{"compound": "hexagonal Cs6CdS4", "space_group": "No. 186", "method": "r²SCAN+rVV10", "energy above hull [meV/atom]": 0.0, "cohesive energy [eV/atom]": 2.94, "density [g/cm³]": 4.18}
{"compound": "tetragonal V2MnRh", "space_group": "No. 123", "method": "DFT (r2SCAN)", "wavelength (dip in reflectance) [nm]": 420, "reflectance (dip in reflectance) [%]": 49}